compound; system; theory; remark; result
amorphous Ga-Zn mixed oxide with a molar Ga-to-Zn ratio of 2:1; "Zn atom (bonded to 5 O; 2.07 Å from the defect) at an O vacancy with one H 3.6 Å away (charge -1; as H on metal; the missing O was bonded to 2 Ga and 1 Zn; the metals nearest to the vacant site are Ga at 1.5 Å, Ga at 1.6 Å, Zn at 2.1 Å, Ga at 3.2 Å and Ga at 3.2 Å)"; LAK on r2SCAN geometries; "such values missed their lab check; a learned potential made the glass; metals trap two of the electrons; includes a lasting rearrangement of the glass"; ⁶⁷Zn quadrupolar coupling constant C_Q -11.4 MHz
amorphous Ga-Zn mixed oxide with a molar Ga-to-Zn ratio of 1:5; Zn atom (bonded to 4 O at 1.95 to 2.08 Å), undefected host, quenched structure no. 6; r2SCAN; "such values missed their lab check; a learned potential made the glass"; "⁶⁷Zn quadrupolar coupling constant C_Q -11.0 MHz; EFG asymmetry parameter η 0.57"
amorphous Ga-Zn mixed oxide with a molar Ga-to-Zn ratio of 1:2; Zn atom (bonded to 4 O at 1.96 to 2.00 Å), undefected host, quenched structure no. 6; HSE06 on r2SCAN geometries; "such values missed their lab check; a learned potential made the glass"; ⁶⁷Zn quadrupolar coupling constant C_Q -11.1 MHz
amorphous In-Zn mixed oxide with a molar In-to-Zn ratio of 1:5; "Zn atom (bonded to 4 O; 3.83 Å from the defect) at interstitial H (charge +1; as a hydroxyl; nearest metals Zn at 2.3 Å, Zn at 2.4 Å, Zn at 2.5 Å, Zn at 2.6 Å and Zn at 3.1 Å)"; HSE06 on r2SCAN geometries; "such values missed their lab check; a learned potential made the glass"; ⁶⁷Zn quadrupolar coupling constant C_Q 24.6 MHz
amorphous Ga-Zn oxide (Ga:Zn = 1:1); Zn atom (bonded to 4 O at 1.91 to 2.11 Å) (the lower in coupling of 2 such), defect-free, quenched sample 7; r2SCAN; "such values missed their lab check; a learned potential made the glass"; "⁶⁷Zn quadrupolar coupling constant C_Q 21.1 MHz; EFG asymmetry parameter η 0.50"
amorphous InGaZnO_x (In/Ga/Zn molar ratio 1/3/6); "Zn atom (bonded to 3 O; 3.03 Å from the defect) at an O vacancy holding two H (charge +2; as one H on metal and a hydroxyl; the missing O was bonded to 2 Ga and 1 Zn; nearest metals Ga at 1.8 Å, Ga at 1.9 Å, Zn at 2.6 Å, Zn at 3.2 Å and Ga at 3.4 Å)"; LAK on r2SCAN geometries; "such values missed their lab check; a learned potential made the glass"; ⁶⁷Zn quadrupolar coupling constant C_Q 53.9 MHz
amorphous In-Zn mixed oxide with a molar In-to-Zn ratio of 1:1; "Zn atom (bonded to 4 O; 2.67 Å from the defect) at interstitial H (charge -1; as H on metal; nearest metals Zn at 1.6 Å, In at 2.0 Å, Zn at 2.4 Å, Zn at 2.7 Å and Zn at 3.1 Å)"; r2SCAN; "such values missed their lab check; a learned potential made the glass; usually not the lowest form at this charge; includes a lasting rearrangement of the glass"; "⁶⁷Zn quadrupolar coupling constant C_Q 18.7 MHz; EFG asymmetry parameter η 0.69"
amorphous In-Ga-Zn oxide (In:Ga:Zn = 2:1:3); "Zn atom (bonded to 4 O; 2.55 Å from the defect) (the higher in coupling of 2 such) at interstitial H (charge -1; as a hydroxyl; nearest metals Zn at 2.6 Å, Zn at 2.6 Å, In at 2.6 Å, In at 2.8 Å and In at 2.8 Å)"; r2SCAN; "such values missed their lab check; a learned potential made the glass; it may ionize in a larger cell; metals trap two of the electrons, and in HSE06 such forms are almost never as stable as charge +1; includes a lasting rearrangement of the glass"; "⁶⁷Zn quadrupolar coupling constant C_Q 21.9 MHz; EFG asymmetry parameter η 0.60"